DFT results

Compound, Symmetry, Theory, Transport spin polarization [%], Smallest unscreened plasma frequency for any polarisation direction [eV], Largest principal value of the plasma frequency tensor [eV], Resistivity × mean free path (ρλ) [10⁻¹⁶ Ω m²], ρλ figure of merit along the optimum axis [10⁻¹⁶ Ω m²], ρλ along the worst axis [10⁻¹⁶ Ω m²]
Cu1 Mn1 Pd1 Sn1, R-3m, r2SCAN, 58, 5.46, 5.87, 12.7, 12.3, 13.6
As1 Mn1 Rh1, P-62m, r2SCAN, 0.0, 2.33, 2.69, 22.8, 21.8, 25.1
FeCoP, Pnma, r2SCAN, 50, 2.17, 2.33, 33.0, 25.1, 47.1
Co5 Y1, P6/mmm, r2SCAN, 60, 3.88, 4.35, 11.6, 11.5, 11.6